1. Ti2InC (space group P63/mmc): MACE-MPA-0 (machine-learned potential) volume 15.3 Å³/atom
2. BeHg2STe2 (space group P3m1, no. 156): r2SCAN volume 28.2 Å³/atom
3. KCdSbBrCl5 (space group P1): r2SCAN volume 31.7 Å³/atom
4. Ni3Zn (space group Pm-3m, no. 221): MACE-MPA-0 (machine-learned potential) volume 11.5 Å³/atom